DFT results

1. rutile SnO2 [P42/mnm], vanadium (V, which isn't a vacancy) on Sn's site, charge 0, spin 1/2, about D2h symmetry, nucleus: Sn with 6 O at 2.06 to 2.08 Å, 3.7 Å from the atom with the most spin, mean of 4 alike: r2SCAN on HSE06 geometries (remark: the isotropic part lacks core polarization) a_iso(¹¹⁹Sn) -119 MHz, anisotropic ¹¹⁹Sn hyperfine coupling constant b (A∥ = a + 2b) -3.23 MHz